Calculations on Zn substituting for Ag in Ni2AgIn3 (space group Cmmm) (1 in 6) with DFT-HSE06 yield a near-Fermi-level density of states (DOS, window half-width ≈ 0.4 eV) of 0.317 states/eV per atom.